gas-phase reaction AlH2(N(CH3)2) → AlH3 + CH3NCH2
functional: transition-state theory on PBE0-D3(BJ) with Lindemann falloff
remark: the same calculation in ωB97M-V missed its lab check on main-group rates; the saddle lies below the separated products
log10 of the rate constant in s⁻¹ (300 °C, in 100 Pa of N2): -1.0

N₂H₄* → 2 NH₂* on Cp-precovered Mo(110) (2.3 Cp/nm²), A = 1.75 nm²
functional: r2SCAN+rVV10//rev-vdW-DF2
remark: not checked against measurements
reaction energy (each species adsorbed separately): -3.02 eV

InGaZnO₄ (amorphous, quench rate = 3 K/ps), O atom (bonded to 2 In and 1 Ga at 1.87 to 2.19 Å), defect-free quenched configuration #5
functional: HSE06 on r2SCAN geometries
remark: such values missed their lab check; a learned potential made the glass
quadrupole coupling C_Q of ¹⁷O: 5.96 MHz

clean Ru(0001), P atom (bonded to 3 Ru of the surface) of reacted PH3 (split into P (on Ru) and 3 × H (on Ru)), surface concentration Γ = 0.99 nm⁻²
functional: PBEsol ΔSCF on r2SCAN+rVV10 geometries
remark: not checked against measurements; other products may be lower
core-level P 2p3/2 binding-energy shift (relative to P bonded to 3 H in gaseous PH3, after adding the adsorbate-free surface's work function): -3.46 eV

single Sn atom on freestanding graphene containing a 21.8° tilt grain boundary composed of 5-7 rings, at its adsorption site
functional: r2SCAN+rVV10
remark: the spin state depends on the k-mesh
Hirshfeld moment of Sn: 0.94 μB
net spin moment: 1.92 μB

the aqueous cleavage of the Si-H bond of SiH(SiH3)2-H (a cluster model of silicon) by OH⁻, 1 further explicit water, etchant at 1 mol/L, associative path
functional: ωB97M-V/C-PCM//B3LYP-D4
remark: this method missed its lab check; the change with temperature is unreliable; with so few waters the separated reactants lie too high, so the etchant seems too reactive
log10 of the Eyring rate per bond in s⁻¹ (80 °C, 1 mol/L of etchant): 7.1

cubic aluminum (space group Fm-3m), (111) cleavage with Ta replacing Al atoms at the fracture plane, 3.63 Ta atoms/nm² (1 per 4 primitive surface cells), charge-neutral supercell, cleaved between atomic layers 2.30 Å apart
functional: r2SCAN+rVV10 on r2SCAN geometries
remark: the same calculation in r2SCAN missed its lab check
change in the relaxed work of separation per Ta atom (its segregation energy from the crystal to the new surface, negative if it embrittles): 0.43 eV
relative change in the relaxed work of separation (from the pure crystal's): 11.5 %

In-Zn-O in the amorphous phase (In:Zn at. ratio 1:3), O atom (bonded to 4 Zn; 2.69 Å from the defect) at an O vacancy holding one H (charge +1; as H on metal; the missing O was bonded to 1 In and 3 Zn; nearest metals Zn at 1.7 Å, In at 2.1 Å, Zn at 2.2 Å, Zn at 2.5 Å and Zn at 3.1 Å)
functional: HSE06 on r2SCAN geometries
remark: such values missed their lab check; a learned potential made the glass
quadrupole coupling C_Q of ¹⁷O: 1.56 MHz

gas-phase dissociation AlMe2Br → AlMeBr + CH3
functional: CCSD(T)//ωB97X-D3(BJ)
remark: not checked against measurements
bond dissociation energy at 0 K: 3.52 eV

Co–Sn pair (neutral atoms, isolated), lowest-lying state found, measured from the free-atom dissociation limit
functional: scalar-relativistic MP2
remark: not checked against measurements; far from CCSD(T), as second order isn't enough
interaction energy (1.3 Å apart): 35.78 eV
interaction energy (1.4 Å apart): 20.65 eV
interaction energy (1.5 Å apart): 11.86 eV
interaction energy (1.6 Å apart): 5.757 eV

atomic N adsorbed on Mo/N-terminated β-Mo2N(001)
functional: rev-vdW-DF2
shortest bond from adsorbate N to surface Mo: 2.12 Å

H-covered Si(100)-p(2×1) with all dimers doubly occupied (one H per dimer Si), B atom (in B2H5; bonded to 4 H and B) of the adsorbed product of the step Si-H* + B2H6 → Si-B2H5* + H2, surface concentration Γ = 0.85 nm⁻²
functional: PBEsol ΔSCF on r2SCAN+rVV10 geometries
remark: not checked against measurements; the product may have lower forms; less sure, as electrons probably drifted into a level that the hole pulls down
core-level B 1s binding-energy shift (relative to B bonded to 4 H and B in gaseous B2H6): -2.20 eV

electron-induced heterolytic dissociation MoCl₂(CO) → MoCl₂⁻ + CO⁺ in the gas phase
functional: ωB97M-V//ωB97X-D3(BJ)
remark: not checked against measurements; a ground state's spin is unsure
thermochemical threshold energy at 0 K: 12.84 eV

clean Cu(111), band of the symmetric C-H stretch of CH3 bonded to C (one mode per cell) at the reacting site after the step EtSH → SEt* + H* (EtSH dissociates at a bond to H), simulation cell of 0.9 nm²
functional: r2SCAN+rVV10
remark: the product may have lower forms
mean length of the stretching bonds: 1.096 Å
Cartesian force constant between the bond's two atoms (along the bond): 29.0 eV/Å²

aqueous half-reaction [MoO2F4]²⁻ + e⁻ ⇌ [MoO2F4]³⁻
functional: ωB97M-V/SMD//B3LYP-D4 with 12 explicit outer waters
remark: the method's mean absolute error on like measurements is 0.19 V
standard reduction potential vs SHE: -0.41 V

tetragonal-phase (P4mm) BaTiO₃(001) with SrO-terminated SrRuO₃(001) top and bottom contacts shorted together, 9 cation planes thick, ending in TiO2, cubic perovskite SrRuO3 strained to fit the film, abrupt single-domain model, polarity named as it started, planes counted from the interface that the polarization points away from
functional: r2SCAN+rVV10
remark: not checked against measurements; the film lost most of its polarization as it relaxed
mean cation Bader charge in cation plane 7: 2.31 e
mean cation Bader charge in cation plane 8: 1.56 e
mean cation Bader charge in cation plane 9: 2.30 e